We ran the study of doping limits (r2SCAN, against HSE06's band edges) on cubic Mg1 O4 Sc2 in No. 227 and found that its n-type dopability limit below the conduction-band minimum (CBM) is 0.58 eV and its Fermi-level limit for hole doping, measured upward from the top of the valence band is 2.01 eV.

We ran r²SCAN on monoclinic Al2 Te6 Zn3 in No. 5 and found that its bulk modulus B is 39 GPa.

We ran r2SCAN+rVV10 on Zn5In2Te8 in I-4m2 and found that its volume per atom is 31 A^3/atom.

When Ba2CdSe3 in Pnma is calculated with HSE, the calculated lowest direct bandgap is 2.58 eV.